DFT results

With r2SCAN+rVV10, we obtain for a short-circuited TaN(111)/Hf0.5Zr0.5O2(001)/TaN(111) capacitor with a polar Pca2_1 film and Ta-terminated electrodes (8 cation planes thick, ordered alloy, rock-salt TaN strained to fit the film, abrupt single-domain model, polarization counted from cubic fluorite, with 1/2 O removed for each outermost cation at its top interface, polarized away from the top interface) (remark: not checked against measurements; an electrode reconstructed; an electrode reconstructed in the reference capacitor) a change in electron barrier height at the top interface relative to the stoichiometric interface of 0.26 eV.

With r2SCAN+rVV10, we obtain for the Pt(111)/w-Al0.67Sc0.33N(0001)/Pt(111) capacitor in short circuit (8 cation planes thick, ordered alloy with zigzag chains of the rarer cation, fcc Pt strained to fit the film, abrupt single-domain model, with 1 N removed and 1 O added for each outermost cation at its top interface, polarized away from the top interface) (remark: not checked against measurements) a change in electron barrier height at the top interface relative to the stoichiometric interface of -0.07 eV.

With PBEsol on r2SCAN+rVV10 geometries, we obtain for the Pt(111)/w-AlN(0001)/Pt(111) capacitor in short circuit (8 cation planes thick, fcc Pt strained to fit the film, single domain, with 1/3 F added for each outermost cation at its top interface, polarized away from the top interface) (remark: not checked against measurements; an interface reacted; an electrode reconstructed in the reference capacitor) a change in electron barrier height at the top interface relative to the stoichiometric interface of -0.39 eV.

Calculations on a short-circuited TiN(111)/Hf0.5Zr0.5O2(001)/TiN(111) capacitor with a polar Pca2_1 film and N-terminated electrodes (8 cation planes thick, ordered alloy, rock-salt TiN strained to fit the film, abrupt single-domain model, polarization counted from cubic fluorite, with 1/2 H added for each outermost cation at its top interface, polarized away from the top interface) with TASK on r2SCAN+rVV10 geometries (remark: not checked against measurements; an electrode reconstructed; an electrode reconstructed in the reference capacitor) yield a change in electron barrier height at the top interface relative to the stoichiometric interface of -0.78 eV.

Calculations on a short-circuited Mo(110)/Hf0.5Zr0.5O2(001)/Mo(110) capacitor with a polar Pca2_1 film (8 cation planes thick, ordered alloy, bcc Mo strained to fit the film, abrupt single-domain model, polarization counted from cubic fluorite, with Nb in place of all the outermost cations and 1/2 O added for each outermost cation at its top interface, polarized away from the top interface) with r2SCAN+rVV10 (remark: not checked against measurements) yield a change in electron barrier height at the top interface relative to the stoichiometric interface of 0.52 eV.

Calculations on a shorted capacitor of polar (Pca21) ZrO2 (001) between W(110) electrodes (8 cation planes thick, bcc W strained to fit the film, abrupt single-domain model, polarization counted from cubic fluorite, with 1 O added for each outermost cation at its top interface, polarized away from the top interface) with LDA on r2SCAN+rVV10 geometries (remark: not checked against measurements) yield a change in electron barrier height at the top interface relative to the stoichiometric interface of 0.30 eV.

With TASK on r2SCAN+rVV10 geometries, we obtain for the Mo(110)/w-Al0.67Sc0.33N(0001)/Mo(110) capacitor in short circuit (8 cation planes thick, ordered alloy with zigzag chains of the rarer cation, bcc Mo strained to fit the film, abrupt single-domain model, with 1 N removed and 1 O added for each outermost cation at its top interface, polarized toward the top interface) (remark: not checked against measurements) a change in electron barrier height at the top interface relative to the stoichiometric interface of -0.59 eV.

With TASK on r2SCAN+rVV10 geometries, we obtain for a short-circuited IrO2(100)/Hf0.5Zr0.5O2(001)/IrO2(100) capacitor with a polar Pca2_1 film and O-terminated electrodes (8 cation planes thick, ordered alloy, rutile IrO2 strained to fit the film, abrupt single-domain model, polarization counted from cubic fluorite, with 1/2 N added for each outermost cation at its top interface, polarized toward the top interface) (remark: not checked against measurements; the reference film became distorted at an interface) a change in electron barrier height at the top interface relative to the stoichiometric interface of 1.00 eV.

With LDA on r2SCAN+rVV10 geometries, we obtain for a short-circuited Ru(0001)/Hf0.5Zr0.5O2(111)/Ru(0001) capacitor with a polar Pca2_1 film (6 cation planes thick, ordered alloy, hcp Ru strained to fit the film, abrupt single-domain model, polarization counted from cubic fluorite, with Mg in place of all the outermost cations and 1 O removed for each outermost cation at its top interface, polarized away from the top interface) (remark: not checked against measurements) a change in electron barrier height at the top interface relative to the stoichiometric interface of 0.97 eV.

Calculations on a tetragonal P4mm BaTiO3(001) ferroelectric capacitor with Pt(001) electrodes under short-circuit boundary conditions (17 cation planes thick, ending in TiO2, fcc Pt strained to fit the film, abrupt single-domain model, with Sn in place of all the outermost cations at its top interface, polarized toward the top interface, reached by spontaneous reversal from the opposite polarity) with TASK on r2SCAN+rVV10 geometries (remark: not checked against measurements; carriers spilled into the film in r2SCAN+rVV10, so barriers and fields reflect a pinned band edge, not the interface in the reference capacitor) yield a shift of the top interface's electron barrier from the stoichiometric interface's (with the stoichiometric capacitor polarized the opposite way) of 1.43 eV.

With PBEsol on r2SCAN+rVV10 geometries, we obtain for ferroelectric orthorhombic (Pca2_1) Hf0.5Zr0.5O2(111) sandwiched between short-circuited Pt(111) electrodes (6 cation planes thick, ordered alloy, fcc Pt strained to fit the film, abrupt single-domain model, polarization counted from cubic fluorite, with 1 O removed for each outermost cation at its top interface, polarized toward the top interface) (remark: not checked against measurements; an electrode reconstructed; the film became polar in the plane at an interface; an electrode reconstructed in the reference capacitor) a change in electron barrier height at the top interface relative to the stoichiometric interface of -1.07 eV.

With TASK on r2SCAN+rVV10 geometries, we obtain for a short-circuited TiN(111)/HfO2(001)/TiN(111) capacitor with a polar Pca2_1 film and Ti-terminated electrodes (8 cation planes thick, rock-salt TiN strained to fit the film, abrupt single-domain model, polarization counted from cubic fluorite, with 1 O added for each outermost cation at its top interface, polarized away from the top interface) (remark: not checked against measurements) a change in electron barrier height at the top interface relative to the stoichiometric interface of 0.48 eV.